First-principles data

* Sn2Si7C3 (space group No. 8): MS2 (remark: doubtful: it includes the strain energy of another functional's geometry) ΔHf 0.4 eV/atom